Calculated properties

## NbMn4Al8 (I4/mmm)
r2SCAN results
E_f: -0.25 eV atom⁻¹

## spinel cobalt orthogermanate
r²SCAN+U results
E_f: -1.59 eV atom⁻¹